First-principles data

[r2SCAN meta-GGA] tetragonal SrNiGeN [No. 129]: elastic constant (C11) = 153 GPa, elastic constant (C12) = 75.0 GPa, elastic constant (C13) = 71.2 GPa, elastic constant (C33) = 199 GPa, elastic constant (C44) = 41.7 GPa, elastic constant (C66) = 67.9 GPa
[r2SCAN+U] TiV3Sb2(PO4)6 [P1]: elastic constant (C11) = 183 GPa, elastic constant (C12) = 77.6 GPa, elastic constant (C13) = 49.8 GPa, elastic constant (C22) = 185 GPa, elastic constant (C23) = 54.1 GPa, elastic constant (C33) = 85.5 GPa
[r2SCAN meta-GGA] orthorhombic BiInO4 [No. 65]: elastic constant (C11) = 364 GPa, elastic constant (C12) = 13.3 GPa, elastic constant (C13) = 119 GPa, elastic constant (C22) = 258 GPa, elastic constant (C23) = 123 GPa, elastic constant (C33) = 321 GPa
[r2SCAN meta-GGA] rhombohedral CaCu3Se3 [No. 148]: elastic constant (C11) = 100 GPa, elastic constant (C12) = 44.3 GPa, elastic constant (C13) = 33.5 GPa, elastic constant (C33) = 85.4 GPa, elastic constant (C44) = 17.5 GPa, elastic constant (C14) = 0.7 GPa
[r2SCAN meta-GGA] Pa3P4 [I-43d]: elastic constant (C11) = 222 GPa, elastic constant (C12) = 89.5 GPa, elastic constant (C44) = 65.4 GPa
[r2SCAN meta-GGA] tetragonal ordered Hf0.5Ti0.5Au2 [No. 123]: elastic constant (C11) = 178 GPa, elastic constant (C12) = 164 GPa, elastic constant (C13) = 122 GPa, elastic constant (C33) = 298 GPa, elastic constant (C44) = 72.2 GPa, elastic constant (C66) = 108 GPa
[r2SCAN meta-GGA] triclinic La3YPt4 [No. 2]: elastic constant (C24) = -3.8 GPa, elastic constant (C25) = -2.0 GPa, elastic constant (C26) = 5.0 GPa, elastic constant (C34) = 2.7 GPa, elastic constant (C35) = 3.6 GPa, elastic constant (C36) = -4.7 GPa
[r2SCAN meta-GGA] orthorhombic SrPdAl4 [No. 51]: elastic constant (C44) = 48.8 GPa, elastic constant (C55) = 29.9 GPa, elastic constant (C66) = 67.8 GPa